tetragonal Sc2N (scandium nitride) (#141) / r2SCAN meta-GGA / volume scaling exponent of the magnetic moment: 1.02 / bulk modulus −V(∂P/∂V): 119 GPa
monoclinic Zr4CoNiP2 (zirconium cobalt nickel phosphide) (#6) / r2SCAN meta-GGA / maximum spin moment within an atomic sphere: 0.92 Bohr magnetons
orthorhombic Ir-Cu-Al compound IrCuAl2 (#67) / r2SCAN meta-GGA (remark: metallic, and in good metals electrons carry most of the heat) / electronic contribution to the thermal conductivity at 300 K (Wiedemann–Franz law): 29 W/m-K / ratio of bulk to shear moduli (K/G): 1.80 / longitudinal sound velocity vL: 5.89 km s⁻¹ / transverse wave speed cT: 3.33 km s⁻¹ / average sound velocity: 3.70 km s⁻¹ / θD: 465 K / lower limit of lattice thermal conductivity: 1.2 W/m-K
Ti5Rh3 (Im-3m) / r2SCAN meta-GGA / wavelength of the dip in reflectivity: 430 nm / reflectivity at the bottom of the spectral dip: 39 %
tetragonal Cl3OW (#136) / r2SCAN+U+rVV10 / mean atomic volume: 22.1 A^3/atom
tetragonal Ca2MgIr3Si4 (calcium magnesium iridium silicide) (#115) / r2SCAN meta-GGA / per-atom electron population of the occupied Ir(5d) states: 8.3 / EF-referenced center of mass of the occupied Ir 5d partial DOS: -3.24 eV / per-atom electron population of the occupied Si(3p) states: 3.1 / EF-referenced center of mass of the occupied Si 3p partial DOS: -3.64 eV
tetragonal SrAg2P2 (strontium silver phosphide) (#139) / r2SCAN meta-GGA / per-atom electron population of the occupied Ag(4d) states: 9.8 / EF-referenced center of mass of the occupied Ag 4d partial DOS: -5.62 eV / per-atom electron population of the occupied P(3p) states: 4.2 / EF-referenced center of mass of the occupied P 3p partial DOS: -4.13 eV
orthorhombic Hf2ZrN (hafnium zirconium nitride) (#65) / r2SCAN meta-GGA / formation enthalpy: -1.04 eV atom⁻¹